First-principles data

When an O atom (bonded to 2 In and 1 Ga; 2.82 Å from the defect) at an O vacancy holding one H (charge -1; as H on metal; the missing O was bonded to 3 In and 1 Ga; nearest metals Ga at 1.7 Å, In at 2.0 Å, In at 2.4 Å, In at 2.7 Å and In at 2.9 Å) in a-InGaO (In:Ga = 1:1) is calculated with HSE06 on r²SCAN geometries (remark: such values missed their lab check; a learned potential made the glass; the structure isn't a minimum in HSE06; it may ionize in a larger cell; metals trap two of the electrons, and in HSE06 such forms are almost never as stable as charge +1), the quadrupole coupling C_Q of ¹⁷O is 5.30 MHz.